LiScO [P4/nmm] by vdW-DF3-opt2 => ΔEf -2.09 eV per atom
cubic KFeO3 [Pm-3m] by r2SCAN meta-GGA => density ρ 4.32 g/cm^3, E_coh 4.11 eV per atom, D(EF) 0.31 per eV per atom
α-MnS by DFT (PBE) => site magnetic moment (max.) 4.37 μB, saturation magnetic polarisation Js 1.63 T; vs expt.: ordered moment = 5 μB (α, for Mn, 4.2 K)
δ-Ni2Al3 (01-11) surface, no spin by r2SCAN meta-GGA => surface formation energy 1.84 J m⁻²